Computed values

We ran DFT (r2SCAN) on AlGa$_{4}$Sb$_{2}$As$_{3}$ (space group Cm) and found that its hole effective mass (harmonic mean over directions) is 0.115 mₑ and its alloy formation enthalpy from the Imm2 parent compounds Ga$_{4}$AlSb$_{5}$ and Ga$_{4}$AlAs$_{5}$ is 21.68 meV/atom.

When a freestanding sheet of BN (space group P-6m2) (4-layer) is calculated with PW91, the hole effective mass (harmonic mean over directions) is 0.939 mₑ.